{"compound": "intermetallic Sr₅Ag₂Zn(110) surface", "space_group": "I4/mcm", "system": "outermost layer Ag, subsurface 2 Sr and, on the other side, outermost layer Sr₄Ag₂, subsurface Ag", "method": "DFT-r2SCAN", "average surface energy [J m-2]": 0.57, "tensile surface stress averaged over both faces and all in-plane directions [N/m]": 0.1}
{"compound": "cubic Y₂O₃", "system": "Si(Y)-Si(Y) pair", "method": "DFT-HSE06", "remark": "the host may rearrange around Si_Y–Si_Y(0); the host may rearrange around Si_Y–Si_Y(-2)", "(0/2-) defect level above the top of the valence band [eV]": 4.86, "(0/2-) defect level below the bottom of the conduction band [eV]": 0.80}